Computed values

AgYAl4 (space group #71) / SG4 / electronic DOS in a window of about ±0.2 eV centered on the Fermi energy 0.404 states/eV per atom
Mg4CuAg2 (space group #166) / LDA (VWN) / electronic DOS in a window of about ±0.2 eV centered on the Fermi energy 0.325 states/eV per atom
RuW2N3 (space group #8), on the lattice of TiW2N3 / PBEsol / electronic DOS in a window of about ±0.2 eV centered on the Fermi energy 0.445 states/eV per atom / Drude ħω_p (rms average over x, y and z) 4.063 eV / orientation-averaged ρλ product 12.01 10⁻¹⁶ Ω m²
Sc2ZrN (space group Immm) / PBEsol / electronic DOS in a window of about ±0.2 eV centered on the Fermi energy 0.905 states/eV per atom / mean Fermi speed 2.795 10⁵ m/s
Sr2CoAuO (space group P4/mmm) / r²SCAN / electronic DOS in a window of about ±0.2 eV centered on the Fermi energy 0.501 states/eV per atom / degree of spin polarisation around EF -29.85 % / largest local spin magnetic moment μ_spin 1.386 Bohr magnetons
AlHf4N4 (space group #87), at 16 GPa / r2SCAN+SOC / electronic DOS in a window of about ±0.2 eV centered on the Fermi energy 0.378 states/eV per atom
AgSb3 (space group #123) / PBEsol+D3(BJ) / electronic DOS in a window of about ±0.2 eV centered on the Fermi energy 0.470 states/eV per atom / mean Fermi speed 9.440 10⁵ m/s
Hf2ZrSe2Te4 (space group #156), +0.8% uniaxial strain along [11-20] / mBEEF / electronic DOS in a window of about ±0.2 eV centered on the Fermi energy 0.151 states/eV per atom
Ti2GaN (space group #166), +2.25% shear strain between [1-100] and [0001] / TM / electronic DOS in a window of about ±0.2 eV centered on the Fermi energy 0.406 states/eV per atom / mean Fermi speed 3.514 10⁵ m/s / E_strained − E_unstrained 2.414 meV/atom / shearing stress (τ) 2.536 GPa
Fe2GaV (space group Fm-3m), -1.5% biaxial strain in the (001) plane / r2SCAN+SOC / electronic DOS in a window of about ±0.2 eV centered on the Fermi energy 0.039 states/eV per atom / E_strained − E_unstrained 7.569 meV/atom / average in-plane normal stress (+ tensile, − compressive) -7.215 GPa
Mn2Sn (space group #139) / r²SCAN / electronic DOS in a window of about ±0.2 eV centered on the Fermi energy 0.394 states/eV per atom / mean Fermi speed 6.658 10⁵ m/s / degree of spin polarisation around EF -15.62 % / largest local spin magnetic moment μ_spin 3.677 Bohr magnetons
ScAu2Cd (space group Fm-3m) / PBEsol / electronic DOS in a window of about ±0.2 eV centered on the Fermi energy 0.516 states/eV per atom / mean Fermi speed 6.965 10⁵ m/s
NiCu3 (space group Pm-3m) / HSE06 / electronic DOS in a window of about ±0.2 eV centered on the Fermi energy 0.345 states/eV per atom / mean Fermi speed 7.156 10⁵ m/s
Hf2CoPtGe2 (space group #156) / HSE06 / electronic DOS in a window of about ±0.2 eV centered on the Fermi energy 0.348 states/eV per atom
Sc2InO (space group #166) / TM / electronic DOS in a window of about ±0.2 eV centered on the Fermi energy 0.319 states/eV per atom / mean Fermi speed 5.047 10⁵ m/s
ZrGe (space group Fm-3m) / r²SCAN / electronic DOS in a window of about ±0.2 eV centered on the Fermi energy 0.220 states/eV per atom / mean Fermi speed 5.062 10⁵ m/s / Drude ħω_p (rms average over x, y and z) 2.669 eV / orientation-averaged ρλ product 38.27 10⁻¹⁶ Ω m²
ScAuGaAl4 (space group #123) / r²SCAN / electronic DOS in a window of about ±0.2 eV centered on the Fermi energy 0.324 states/eV per atom
HfNiBi (space group #216) / mBEEF / electronic DOS in a window of about ±0.2 eV centered on the Fermi energy 0.561 states/eV per atom / mean Fermi speed 5.131 10⁵ m/s
YTiO (space group #129), on the lattice of ScTiO / HSE06 / electronic DOS in a window of about ±0.2 eV centered on the Fermi energy 0.474 states/eV per atom
LaIr2B2C (space group #139) / WC / electronic DOS in a window of about ±0.2 eV centered on the Fermi energy 0.392 states/eV per atom
LaCuGa2Al (space group #44) / SCAN / electronic DOS in a window of about ±0.2 eV centered on the Fermi energy 0.256 states/eV per atom
RbCd5 (space group P6/mmm) / PBEsol / electronic DOS in a window of about ±0.2 eV centered on the Fermi energy 0.424 states/eV per atom / Hill shear modulus 13.68 GPa / E_VRH 36.08 GPa / elastic modulus C11 42.32 GPa / elastic modulus C12 23.11 GPa / elastic modulus C13 24.68 GPa
VTaNbC3 (space group Imm2) / HSE06 / electronic DOS in a window of about ±0.2 eV centered on the Fermi energy 0.350 states/eV per atom
MoCu2 (space group #139) / LDA+SOC / electronic DOS in a window of about ±0.2 eV centered on the Fermi energy 0.620 states/eV per atom / mean Fermi speed 5.368 10⁵ m/s